DFT results

formula; case; functional; remark; result
Sc/Mo co-substituted anatase TiO2 with 2 Sc and 1 Mo on the Ti sublattice per 16 f.u.; space group P-4m2, lowest-energy configuration sampled, fully relaxed at zero pressure, a ≤ b in the parent anatase frame, single domain, strain held fixed, 0 K; DFT (PBEsol); "the same calculation in r2SCAN+rVV10 missed its lab check; a very soft mode makes the permittivity uncertain along one axis; functionals disagree over twofold along one direction; the soft mode is very sensitive to the pseudopotentials"; "average total (electronic + ionic) dielectric constant 162; static relative permittivity along the a axis 230; static relative permittivity along the b axis 230; static dielectric constant along c 25.6"
Ga-Nb co-doped m-ZrO2 (P21/c), 6.25 cat% Ga and 6.25 cat% Nb; unstressed, disorder represented by a single Zr28Ga2Nb2O64 quasirandom cell; r2SCAN meta-GGA; -; "ε_r^S (static, mean) 21.0; lowest eigenvalue of the clamped static dielectric tensor 17.2; second-largest principal static permittivity at constant strain 22.1; highest principal static relative permittivity at constant strain 23.8"
perovskite CaTiO3 with 1 Ga for Ti and 1 interstitial H in 8 formula units; lowest arrangement found, stress-free, space group P1, pseudocubic axes a ≤ b ≤ c, single domain at 0 K and fixed strain; DFT (PBEsol); "the same calculation in r2SCAN+rVV10 missed its lab check; the cell is polar, so this may be a frozen ferroelectric's response; r2SCAN+rVV10 overestimates undoped CaTiO3's permittivity"; "average total (electronic + ionic) dielectric constant 179; static relative permittivity along the a axis 99.0; static relative permittivity along the b axis 167; static dielectric constant along c 272"
rutile TiO2 with 2 Ga for Ti and 1 O vacancy in 8 formula units; lowest arrangement found, (110) film clamped to the lattice of IrO2, space group P1, the ideal rutile cell's axes a ≤ b, single domain at 0 K and fixed strain; DFT-LDA; "the same calculation in r2SCAN+rVV10 missed its lab check; for one orientation of the dopants; the cell is polar, so this may be a frozen ferroelectric's response; undoped rutile TiO2 comes out much too soft"; "average total (electronic + ionic) dielectric constant 75.2; static out-of-plane permittivity 72.4; static relative permittivity along the a axis 51.2; static relative permittivity along the b axis 69.3; static dielectric constant along c 105"
anatase-phase TiO2; (100) film at -3% biaxial strain, space group Imma, the ideal anatase cell's axes, single domain at 0 K and fixed strain; r²SCAN+rVV10 with PBEsol's Born charges and ε∞; "this method missed its lab check; its symmetry isn't settled"; "average total (electronic + ionic) dielectric constant 51.7; static out-of-plane permittivity 96.1; static relative permittivity along the a axis 96.1; static relative permittivity along the b axis 36.1; static dielectric constant along c 23.0"
monoclinic HfO2, space group P21/c, doped with gadolinium (6.25% of cation sites) and containing 1.56% compensating oxygen vacancies; unstressed, disorder represented by a single Hf30Gd2O63 quasirandom cell; DFT-LDA; -; "ε_r^S (static, mean) 17.2; lowest eigenvalue of the clamped static dielectric tensor 14.4; second-largest principal static permittivity at constant strain 17.7; highest principal static relative permittivity at constant strain 19.5"
monoclinic ZrO2, space group P21/c, doped with gadolinium (12.5% of cation sites) and containing 3.12% compensating oxygen vacancies; unstressed, disorder represented by a single Zr28Gd4O62 quasirandom cell; r²SCAN+rVV10; -; "ε_r^S (static, mean) 19.6; lowest eigenvalue of the clamped static dielectric tensor 16.7; second-largest principal static permittivity at constant strain 20.2; highest principal static relative permittivity at constant strain 21.8"
monoclinic (P21/c) ZrO2 with Y on 6.25% of the cation sites, compensating vacancies on 1.56% of the O sites and uncompensated vacancies on 3.12% of the O sites; stress-free, one quasi-random Zr30Y2O61 cell; DFT-LDA; not checked against measurements; "ε_r^S (static, mean) 19.6; direction-averaged optical permittivity 5.79; lowest eigenvalue of the clamped static dielectric tensor 16.3; second-largest principal static permittivity at constant strain 20.2; highest principal static relative permittivity at constant strain 22.3"
tetragonal (P42/nmc) phase of ZrO2 doped with Er on 6.25% of cation sites, with 1.56% of the O sites vacant for charge compensation; unstressed, disorder represented by a single Zr30Er2O63 quasirandom cell; r2SCAN meta-GGA; the same calculation in r2SCAN+rVV10 missed its lab check; "ε_r^S (static, mean) 46.6; lowest eigenvalue of the clamped static dielectric tensor 20.5; second-largest principal static permittivity at constant strain 57.8; highest principal static relative permittivity at constant strain 61.3"
Y-substituted polar orthorhombic Hf0.5Zr0.5O2 with Y on 12.5% of cation sites and 3.12% of the O sites vacant to compensate it; (001) growth plane, 0% biaxial strain, disorder represented by a single quasi-random Hf14Zr14Y4O62 supercell; r2SCAN meta-GGA; not checked against measurements; "ε_r^S (static, mean) 24.4; static relative permittivity ε_r along the film normal at constant strain 28.0; direction-averaged optical permittivity 4.70; low-frequency dielectric constant along [100], the long axis, at constant strain 20.6; low-frequency dielectric constant along [010], clamped cell 24.7; static dielectric tensor component ε_33 at fixed strain, with 3 along the polar axis c 28.0"
tetragonal (P42/nmc) HfO2 with Ti on 12.5% of the cation sites; clamped to the polar phase's (001) plane at -2% biaxial strain, in its own lowest orientation, one quasi-random Hf28Ti4O64 cell; DFT-LDA; "the same calculation in r2SCAN+rVV10 missed its lab check; the tetragonal cell is distorted, and is tetragonal only on average"; "ε_r^S (static, mean) 34.0; static ε_zz at fixed strain (z along both the film normal and the fourfold axis) 19.8; lowest eigenvalue of the clamped static dielectric tensor 19.6; second-largest principal static permittivity at constant strain 32.2; highest principal static relative permittivity at constant strain 50.1"
ZrO2 in the monoclinic P21/c phase with cation-site fractions of 3.12% La and 3.12% Gd and a compensating O-site vacancy fraction of 1.56%; unstressed, disorder represented by a single Zr30LaGdO63 quasirandom cell; r²SCAN+rVV10; -; "ε_r^S (static, mean) 20.2; lowest eigenvalue of the clamped static dielectric tensor 16.8; second-largest principal static permittivity at constant strain 21.4; highest principal static relative permittivity at constant strain 22.4"